{"compound": "Nb2Pd4TlGa", "space_group": "Pmmm", "method": "hybrid DFT (HSE06)", "theoretical band gap [eV]": 0.00}